Simulation summary

r²SCAN gives SrPdAl<sub>3</sub> (space group I4mm, tetragonal) (under +2.25% shear between [001] and [110]) a ⟨d<sub>NN</sub>⟩ of 2.683 Å, a shortest bond length from Al to its first coordination sphere of 2.534 Å and a maximum first-shell bond length around aluminum of 3.100 Å.